{"compound": "O5RuW", "space_group": "Amm2", "method": "DFT (PBEsol)", "formation energy [eV per atom]": -1.65}